Computed values

We ran DD-RSH-CAM on K2CaIBr3 [Cm, #8] (+3% axial strain along [010] at fixed cross-section) and found that its theoretical E_g^dir is 6.245 eV.

We ran r2SCAN+rVV10 on HfSnSSe3 [P3m1, #156] (P = 1.5 GPa) and found that its theoretical E_g^dir is 1.298 eV.

We ran RS-DDH on MgIn2GeN4 [I-42m, #121] ((100)-plane biaxial strain: -1%) and found that its theoretical E_g^dir is 2.109 eV.

We ran GLLB-SC on SrZrN2 [R-3m, #166] ((0001)-plane biaxial strain: +1.2%) and found that its theoretical E_g^dir is 2.193 eV.